DFT results

| crystal | symmetry | method | formation energy [eV per atom] |
|---|---|---|---|
| PbRh2Zr2 | P4/mbm | GGA-PBEsol | -0.65 |
| ThNi | Pnma | GGA-PBE | -0.44 |
| HfNF | Fdd2 | r²SCAN | -2.82 |
| CeK2O3 | C2/m | r²SCAN | -2.64 |